We ran PBEsol on HSE06 geometries on Y on Si's site in diamond cubic Si (Fd-3m) (charge 0, spin 1/2, about C1 symmetry) (remark: sensitive to the k-mesh) and found that its total spin population on the Si atoms is 0.95 electrons and its total spin population on the Y atoms is 0.05 electrons.